First-principles data

Q: What does r²SCAN give for substitutional Li on the Al site (Li_Al) in α-aluminum(III) oxide (R-3c, no. 167) (charge state -2)?
A: The avg. Bader charge (3 O sites, 1.9 Å from defect center) is -1.65 e, the avg. Bader charge (3 O sites, 2.2 Å from defect center) is -1.65 e, the avg. Bader charge (4 Al sites, 2.7 Å from defect center) is 2.51 e, the avg. Bader charge (3 Al sites, 3.1 Å from defect center) is 2.51 e and the avg. Bader charge (2 O sites, 3.2 Å from defect center) is -1.68 e.

Q: What does r2SCAN on r2SCAN+rVV10 geometries give for an O atom (in C6H18N3O3Sn; bonded to H and O; donating an H bond to O) of the adsorbed product of the step O-Sn(NMe2)3* + O3 → O-Sn(NMe2)2(NMeCH2-OOOH)* (earlier: Sn(NMe2)4 binds at O-H and loses NMe2 as HNMe2) on SiO2(101) (α-cristobalite, single SiOH: 4.9 nm⁻²) (surface coverage 0.61 nm⁻²) (remark: the product may have lower forms)?
A: The ground-state Bader charge of O is -0.63 e.